DFT results

| crystal | system | method | remark | result |
|---|---|---|---|---|
| regular Ge-Si bond adjacent to the SiO2/Ge(001) interface | 0.2 Å into the amorphous SiO2 from interface 2, at a site bonded to 2 Ge + 1 O + 1 Si | HSE | one site in one model; the defect moves or rebonds away from this site | spin-only total magnetic moment of the supercell, charge state +2 0.00 μB; shortest distance across the site, Ge-Si (charge state +2) 4.30 Å |
| one S atom on free-standing monolayer 1H-WS2 with two S vacancies, one in each face and as close as they can be | at the transition state for passing through | r2SCAN+rVV10 | bonds of the sheet break open; changing places with one of the sheet's atoms may be far easier | M_tot (spin) 2 μB |
| an N vacancy with added H near the interface of Si3N4 on the polar faces of Al0.25Ga0.75N | 1.2 Å into the amorphous Si3N4 from interface 1, the metal face, (0001), of Al0.25Ga0.75N against Si3N4 | HSE | one site in one model | spin-only total magnetic moment of the supercell, charge state 0 0.00 μB; shortest bond distance from the H atom, to a neighbouring Si, charge state 0 1.459 Å; intrinsic atomic orbital (IAO) partial charge of H in charge state 0 -0.16 e |
| h-BN monolayer (free-standing) with a four-atom hole from one N and its three neighbours, 6 rim atoms swapped for O, plus one B atom | at the transition state for passing through | rev-vdW-DF2 on r2SCAN+rVV10 geometries | the top is that of leaving the landing site, not of the opening itself; changing places with one of the sheet's atoms may be far easier | M_tot (spin) 1 μB |
| missing W atom near the interface between an h-BN overlayer and monolayer WSe2 | 3.2 Å into the monolayer WSe2 from interface 2, at a site bonded to 6 Se | HSE06+D3(BJ) | one site in one model; the carrier is trapped on other atoms nearby | spin-only total magnetic moment of the supercell, charge state -2 2 μB; closest Se–Se distance across the vacancy at charge -2 3.23 Å; max. Hirshfeld spin per atom (W, q = -2) 0.38 μB |
| an N vacancy with added O near the interface of SiO2 on Si3N4 | 0.7 Å into the amorphous Si3N4 from interface 1 | HSE | one site in one model | spin-only total magnetic moment of the supercell, charge state -1 0.00 μB; shortest bond distance from the O atom, to a neighbouring Si, charge state -1 1.632 Å; intrinsic atomic orbital (IAO) partial charge of O in charge state -1 -0.93 e |
| hydrogen–oxygen-vacancy complex in the vicinity of the Si(001)–SiO2 interface | 1.1 Å into the amorphous SiO2 from interface 1 | HSE | one site in one model | spin-only total magnetic moment of the supercell, charge state +1 0.00 μB; shortest bond distance from the H atom, to a neighbouring Si, charge state +1 1.465 Å; intrinsic atomic orbital (IAO) partial charge of H in charge state +1 -0.19 e |
| As vacancy near the interface of pseudomorphic In0.5Ga0.5P on GaAs(001) | 2.1 Å into the GaAs from interface 1, at a site bonded to 4 Ga | HSE | one site in one model | spin-only total magnetic moment of the supercell, charge state +2 1 μB; closest Ga–Ga distance across the vacancy at charge +2 4.29 Å; max. Hirshfeld spin per atom (Ga, q = +2) 0.21 μB |
| extra O atom at an interstitial site near the amorphous HfO2/amorphous In3GaZn2O8 interface | 5.1 Å into the amorphous HfO2 from interface 1, bonded to 3 Hf + 1 O at charge +2, bonded to 3 Hf at charge -2 | HSE | one site in one model; the defect moves or rebonds away from this site | spin-only total magnetic moment of the supercell, charge state 0 0.00 μB; shortest bond distance from the O atom, to a neighbouring Hf, charge state 0 2.135 Å; intrinsic atomic orbital (IAO) partial charge of O in charge state 0 -0.83 e |
| V_Si near the interface of SiO2 on a strain-relaxed Si0.5Ge0.5(001) substrate | 8.9 Å into the Si0.5Ge0.5 from interface 2, at a site bonded to 2 Ge + 2 Si | HSE | one site in one model | spin-only total magnetic moment of the supercell, charge state -2 0.00 μB; closest Si–Si distance across the vacancy at charge -2 2.52 Å |
| N on Si's site with added H near the interface of Si3N4 on Si(001) | 2.1 Å into the Si from interface 1 | HSE | one site in one model | spin-only total magnetic moment of the supercell, charge state 0 0.00 μB |
| carbon substituting for oxygen together with added hydrogen near the amorphous HfO2/amorphous InGaZnO4 interface | 3.7 Å into the amorphous InGaZnO4 from interface 2 | HSE | one site in one model; the passivant doesn't stay bonded at the defect; its depth differs with its charge | spin-only total magnetic moment of the supercell, charge state +7 0.00 μB |
| N vacancy with 2 H atoms added near the interface between SiO2 and the polar faces of Al0.25Ga0.75N | 1.3 Å into the Al0.25Ga0.75N from interface 1, the metal face, (0001), of Al0.25Ga0.75N against SiO2 | HSE | one site in one model; the passivant doesn't stay bonded at the defect; the defect moves or rebonds away from this site | spin-only total magnetic moment of the supercell, charge state 0 1 μB; max. Hirshfeld spin per atom (Ga, q = 0) 0.55 μB |
| V_O near the GeO2/Ge(001) interface | 0.4 Å into the amorphous GeO2 from interface 1, at a site bonded to 2 Ge | HSE | one site in one model | spin-only total magnetic moment of the supercell, charge state -2 0.00 μB; closest Ge–Ge distance across the vacancy at charge -2 3.51 Å |
| one NO molecule + free-standing holey graphene (six-atom ring vacancy, 6 rim atoms each decorated with a single H) | at the transition state for passing through | rev-vdW-DF2 on r2SCAN+rVV10 geometries | - | M_tot (spin) 1 μB |
| one Br atom on free-standing graphene with a divacancy rebuilt as three pentagons and three heptagons | at the transition state for passing through | rev-vdW-DF2 on r2SCAN+rVV10 geometries | bonds of the sheet break open | M_tot (spin) 0.00 μB |
| one H atom on free-standing graphene with a divacancy | at the transition state for passing through | RPBE-D3(0) on r2SCAN+rVV10 geometries | the spin state depends on the k-mesh | M_tot (spin) 0.00 μB |
| interstitial H near the interface of ZrO2/SiO2 on Si(001) | 1.6 Å into the amorphous ZrO2 from interface 3, the second interface of SiO2 with ZrO2, bonded to 1 O at charge +1, bonded to 2 Zr at charge -1 | HSE | one site in one model | spin-only total magnetic moment of the supercell, charge state +1 0.00 μB; shortest bond distance from the H atom, to a neighbouring O, charge state +1 0.967 Å; intrinsic atomic orbital (IAO) partial charge of H in charge state +1 0.40 e |
| interstitial F near the interface of HfO2/SiO2 on Si(001) (model 2) | 0.2 Å into the amorphous SiO2 from interface 3, the second interface of SiO2 with HfO2, bonded to 1 Hf at charge -1 | HSE | one site in one model | spin-only total magnetic moment of the supercell, charge state -1 0.00 μB; shortest bond distance from the F atom, to a neighbouring Hf, charge state -1 1.951 Å; intrinsic atomic orbital (IAO) partial charge of F in charge state -1 -0.51 e |
| V_O with added Se near the a-SiO2/a-InGaZnO4 interface | 0.8 Å into the amorphous InGaZnO4 from interface 1 | HSE | one site in one model | spin-only total magnetic moment of the supercell, charge state +4 0.00 μB; shortest bond distance from the Se atom, to a neighbouring O, charge state +4 1.755 Å; intrinsic atomic orbital (IAO) partial charge of Se in charge state +4 0.96 e |
| Mn on B's site in free-standing monolayer h-BN | - | HSE | such sites, shapes and spins missed their lab check | total spin magnetization for charge state +1 3 μB; shortest Mn–N interatomic distance at charge +1 1.75 Å; Bader charge of Mn for the defect in charge state +1 1.58 e; total spin magnetization for charge state 0 4 μB; shortest Mn–N interatomic distance at charge 0 1.81 Å; Bader charge of Mn for the defect in charge state 0 1.50 e |
| single Re atom on freestanding monolayer 1H-MoS2 with a top-and-bottom S pair both substituted by O | at its deepest site | r2SCAN+rVV10 | - | total spin moment of the cell 1 μB |
| As_Ga near the Al2O3/GaAs(001) interface with As termination of the GaAs | 2.5 Å into the GaAs from interface 2, the lower As-terminated (001) face of GaAs against Al2O3, at a site bonded to 4 As | HSE | one site in one model | spin-only total magnetic moment of the supercell, charge state 0 0.00 μB; minimum bond length at the As atom (As–As bond), charge state 0 2.445 Å; intrinsic atomic orbital (IAO) partial charge of As in charge state 0 0.13 e |
| an O vacancy with added S near the interface of amorphous HfO2 on amorphous SiO2 | 0.3 Å into the amorphous HfO2 from interface 1 | HSE | one site in one model | spin-only total magnetic moment of the supercell, charge state -1 1 μB; shortest bond distance from the S atom, to a neighbouring Si, charge state -1 2.053 Å; intrinsic atomic orbital (IAO) partial charge of S in charge state -1 -0.53 e; max. Hirshfeld spin per atom (Hf, q = -1) 0.47 μB |
| C dangling bond (backed by three Si) with added OH near the interface of Al2O3 on 4H-SiC(0001) | 1.1 Å into the 4H-SiC from interface 2, the C face, (000-1), of 4H-SiC against Al2O3 | HSE | one site in one model; the passivant also bonds to other atoms; the passivant doesn't stay bonded at the defect; the defect moves or rebonds away from this site; its depth differs with its charge | spin-only total magnetic moment of the supercell, charge state +2 0.00 μB |
| interstitial H near the nitrided SiO2/4H-SiC(11-20) interface | 3.7 Å into the 4H-SiC from interface 1, bonded to 1 C + 1 Si at charge +1, bonded to 3 Si at charge -1 | HSE | one site in one model | spin-only total magnetic moment of the supercell, charge state +1 0.00 μB; shortest bond distance from the H atom, to a neighbouring C, charge state +1 1.108 Å; intrinsic atomic orbital (IAO) partial charge of H in charge state +1 0.26 e |
| an O vacancy near the interface of amorphous ZrO2 on amorphous SiO2 | 3.0 Å into the amorphous ZrO2 from interface 2, at a site bonded to 4 Zr | HSE | one site in one model | spin-only total magnetic moment of the supercell, charge state +2 0.00 μB; closest Zr–Zr distance across the vacancy at charge +2 3.35 Å |
| V_O with added H near the a-La2O3/a-SiO2 interface | 0.5 Å into the amorphous La2O3 from interface 1 | HSE | one site in one model; the passivant doesn't stay bonded at the defect | spin-only total magnetic moment of the supercell, charge state +2 1 μB; shortest bond distance from the H atom, to a neighbouring O, charge state +2 0.963 Å; intrinsic atomic orbital (IAO) partial charge of H in charge state +2 0.38 e; max. Hirshfeld spin per atom (Si, q = +2) 0.67 μB |
| O vacancy with 2 H atoms added near the interface between HfO2 and Si(001) | 1.1 Å into the amorphous HfO2 from interface 1, the upper (001) face of Si against HfO2 | HSE | one site in one model | spin-only total magnetic moment of the supercell, charge state +1 1 μB; max. Hirshfeld spin per atom (Si, q = +1) 0.28 μB |
| interstitial O near the orthorhombic Hf0.5Zr0.5O2(100)/amorphous SiO2 interface | 0.2 Å into the orthorhombic Hf0.5Zr0.5O2 from interface 1, bonded to 1 Hf + 2 Zr at charge +1, bonded to 1 Hf + 2 Zr at charge -2 | HSE | one site in one model; the defect moves or rebonds away from this site | spin-only total magnetic moment of the supercell, charge state -1 1 μB; shortest bond distance from the O atom, to a neighbouring Zr, charge state -1 2.112 Å; intrinsic atomic orbital (IAO) partial charge of O in charge state -1 -0.70 e; max. Hirshfeld spin per atom (O, q = -1) 0.62 μB |
| N vacancy plus O close to the interface between Si3N4 and a polar face of GaN | 1.4 Å into the GaN from interface 1, the Ga face, (0001), of GaN against Si3N4 | HSE | one site in one model | spin-only total magnetic moment of the supercell, charge state -1 0.00 μB; shortest bond distance from the O atom, to a neighbouring Ga, charge state -1 1.860 Å; intrinsic atomic orbital (IAO) partial charge of O in charge state -1 -0.75 e |
| interstitial H near the HfO2/In-terminated InAs(001) interface | 4.7 Å into the amorphous HfO2 from interface 2, the lower cation-terminated (001) face of InAs against HfO2, bonded to 1 O at charge +1, bonded to 2 Hf at charge -1 | HSE | one site in one model | spin-only total magnetic moment of the supercell, charge state 0 1 μB; shortest bond distance from the H atom, to a neighbouring Hf, charge state 0 2.163 Å; intrinsic atomic orbital (IAO) partial charge of H in charge state 0 0.04 e; max. Hirshfeld spin per atom (H, q = 0) 0.31 μB |